DFT results

crystal  space group  system  functional  remark  result
one Ca atom on a free-standing trigonal-prismatic (1H) MoSe₂ monolayer lacking one Se atom in the upper face and the Se atom directly beneath it  -  adsorption minimum, periodically repeated 79-atom sheet  r2SCAN+rVV10  -  energy of the highest occupied state referenced to the atom-side vacuum level -4.47 eV; lowest unoccupied level relative to vacuum on the atom side -3.76 eV
amorphous ternary oxide containing indium and gallium in a mole ratio of 1 to 5  -  O atom (bonded to 3 Ga; 2.95 Å from the defect) at an O vacancy (charge +2; the missing O was bonded to 1 In and 2 Ga; nearest metals Ga at 2.4 Å, Ga at 2.6 Å, In at 2.6 Å, In at 3.0 Å and Ga at 3.1 Å)  LAK on r2SCAN geometries  such values missed their lab check; a learned potential made the glass; includes a lasting rearrangement of the glass  ¹⁷O NMR quadrupolar coupling parameter C_Q 5.74 MHz
monoclinic HfO2  P21/c  Y on Hf's site next to a vacancy of O, on the O site with 3 Hf neighbours at a mean 2.08 Å, net spin 1 μB at charge 0 and 0 μB at charge -1  DD-r2SCAN  -  transition level ε(0/-1) measured from the VBM 5.05 eV; transition level ε(0/-1) measured down from the CBM 1.53 eV
one V adatom on free-standing monolayer 1H-MoS₂ with one Mo replaced by Nb  -  at the energy maximum along the penetration reaction coordinate  r2SCAN+rVV10  -  d_min(V–Nb) 2.33 angstrom; deformation energy, E_def, of the 2D sheet 4.77 eV